When the reaction O-H* + Ti(NMe2)4 → O-Ti(NMe2)3* + HNMe2 (first ligand exchange) on Si₀.₅Ge₀.₅(100) bearing OH at every dimer Si and H at every dimer Ge, on alternate sides of the dimer row (1.22 nm² cell) is calculated with r2SCAN+rVV10 (remark: one random arrangement of the alloy), the d(Ti-O) of the new bond, product is 1.87 Å.